Ga$_{3}$AlP$_{4}$ (P$\bar{4}$3m, cubic), Sb$_{\mathrm{Al}}$, ordered alloy by DFT-r2SCAN → distance from the Sb atom to its nearest neighbour, P (charge 0) 2.60 Å, displacement of the Sb atom from the lattice site (charge 0) 0.23 Å